{"compound": "Sc4BiTe2Se", "space_group": "I4/mmm", "method": "r2SCAN", "volume [A^3/atom]": 24.8}
{"compound": "VWMoSe6", "space_group": "P3m1", "method": "HSE06", "remark": "doubtful: it includes the strain energy of another functional's geometry", "E_form [eV per atom]": -0.75}
{"compound": "Ca2NbN3", "space_group": "C2/c", "method": "PET-MAD-S 1.6 (machine-learned potential)", "min. optical phonon freq. at Γ (imag. as negative) [1/cm]": 61.28}
{"compound": "brownmillerite Sr2Fe2O5", "space_group": "Pbcm", "system": "uniaxially strained by +1.6% along [010]", "method": "PBEsol", "total magnetic moment per atom [μB per atom]": 0.91}
{"compound": "Ti5Rh4Pt", "space_group": "P4/mmm", "system": "fixed Ti5Co4Pt cell", "method": "r2SCAN", "computed band-gap energy [eV]": 0.00}
{"compound": "EuLiTeF", "space_group": "P4/nmm", "method": "r2SCAN", "G_Hill [GPa]": 26.70, "isotropic Young's modulus in the Voigt–Reuss–Hill (VRH) scheme [GPa]": 66.36, "stiffness matrix element C11 [GPa]": 86.98, "stiffness matrix element C12 [GPa]": 17.37, "stiffness matrix element C13 [GPa]": 30.06, "stiffness matrix element C33 [GPa]": 60.13}
{"compound": "In4GaB2P7", "space_group": "Imm2", "system": "on the lattice of In4GaB2As7", "method": "HSEsol", "computed band-gap energy [eV]": 0.94}
{"compound": "CB4Cl6O", "space_group": "R3m", "system": "under +4.5% shear between [0001] and [11-20]", "method": "rMS-RPBEl", "remark": "doubtful: the result may have an error that comes from the set-up or the analysis", "conduction-band effective mass [mₑ]": 3.37}